According to rev-vdW-DF2, atomic Si adsorbed on Si-terminated tetragonal WSi2(112) precovered with 4.8 Cl per nm² (surface cell area 1.24 nm²) has a shortest bond from adsorbate Si to surface Si of 2.41 Å and a shortest bond from adsorbate Si to surface W of 3.01 Å.
At the rev-vdW-DF2 level, atomic Si adsorbed on Si-terminated C54-TiSi2(111) precovered with 8.8 Si per nm² (surface cell area 1.82 nm²) (remark: the search may have missed a lower arrangement of the layer) shows a shortest bond from adsorbate Si to surface Si of 2.41 Å and a shortest bond from adsorbate Si to surface Ti of 2.88 Å.
At the rev-vdW-DF2 level, SiH$_3$SiH$_2$ adsorbed at Ni/Si-terminated NiSi(111) with 1.9 nm⁻² of pre-adsorbed dmap (1.54 nm² cell, dmap: 1-dimethylamino-2-propoxide) (remark: the layer has a lower arrangement that the search missed) shows a shortest bond from adsorbate Si to surface Si of 2.37 Å, a longest Si-H bond length within the adsorbate of 1.51 Å and a Si-Si bond length within the adsorbate of 2.36 Å.
At the rev-vdW-DF2 level, SiCl adsorbed on Si-terminated NbSi2(10-12) precovered with 3.9 N per nm² (1.53 nm² cell) (remark: the surface itself rearranges; the layer has a lower arrangement that the search missed; the search may have missed a lower arrangement of the layer) shows a shortest bond from adsorbate Si to surface Si of 2.45 Å, a shortest bond from adsorbate Si to surface Nb of 2.56 Å and a Si-Cl bond length within the adsorbate of 2.07 Å.
At the rev-vdW-DF2 level, SiH$_2$CH$_3$ on Si-terminated tetragonal MoSi$_2$(112) with 4.0 N(CH$_3$)$_2$ nm⁻² preadsorbed (surface cell area 1.24 nm²) shows a shortest bond from adsorbate Si to surface Si of 2.38 Å, a C-H bond length within the adsorbate of 1.10 Å, a C-Si bond length within the adsorbate of 1.89 Å and a Si-H bond length within the adsorbate of 1.50 Å.
At the rev-vdW-DF2 level, SiH3SiH2SiH2 adsorbed on Co/Si-terminated CoSi(100) precovered with 8.5 Cl per nm² (1.17 nm² cell) (remark: the surface itself rearranges; the layer rearranges into a higher form than its reference, and a lower one may exist) shows a shortest bond from adsorbate Si to surface Si of 2.32 Å, a shortest bond from adsorbate Si to surface Co of 2.44 Å, a shortest bond from adsorbate H to surface Co of 1.61 Å, a longest Si-H bond length within the adsorbate of 1.65 Å and a longest Si-Si bond length within the adsorbate of 2.36 Å.
At the rev-vdW-DF2 level, c-[CH(SiCl)CHCHCHCH] adsorbed on Mo$_5$Si$_3$(110) with Si termination shows a shortest bond from adsorbate Si to surface Si of 2.45 Å, a shortest bond from adsorbate Si to surface Mo of 2.48 Å, a shortest bond from adsorbate C to surface Si of 1.93 Å, a Cl-Si bond length within the adsorbate of 2.10 Å, a Si-C bond length within the adsorbate of 1.92 Å and a longest C-C bond length within the adsorbate of 1.56 Å.
According to rev-vdW-DF2, SiH$_3$SiH$_2$ adsorbed on the Ir(211) surface precovered with 3.7 × 10^14 Si atoms/cm² (surface cell area 1.09 nm²) (remark: a pose with a barely broken bond is lower; an adsorbed state may be short-lived) has a shortest bond from adsorbate Si to surface Si of 2.35 Å, a longest Si-H bond length within the adsorbate of 1.50 Å and a Si-Si bond length within the adsorbate of 2.35 Å.
At the rev-vdW-DF2 level, SiH$_3$SiHSiH$_3$ on Ru/Si-terminated RuSi(110) (CsCl type) with 14.4 Si/nm² precoverage (surface cell area 0.97 nm²) (remark: the surface itself rearranges) shows a shortest bond from adsorbate Si to surface Si of 2.36 Å, a longest Si-H bond length within the adsorbate of 1.51 Å and a Si-Si bond length within the adsorbate of 2.35 Å.
According to rev-vdW-DF2, the SiClF/HfSi(210) adsorption system (Si-terminated surface, crystal axes chosen so that b < c < a) has a shortest bond from adsorbate Si to surface Si of 2.44 Å, a shortest bond from adsorbate Si to surface Hf of 2.57 Å, a shortest bond from adsorbate Cl to surface Hf of 2.62 Å, a F-Si bond length within the adsorbate of 1.62 Å and a Si-Cl bond length within the adsorbate of 2.28 Å.
At the rev-vdW-DF2 level, SiH$_3$ adsorbed on Si-terminated PtSi(011) (axes b < a < c) precovered with 15.8 Si per nm² (surface cell area 1.58 nm²) (remark: the surface itself rearranges; the layer rearranges into a lower form than its reference; the search may have missed a lower arrangement of the layer) shows a shortest bond from adsorbate Si to surface Si of 2.35 Å and a Si-H bond length within the adsorbate of 1.49 Å.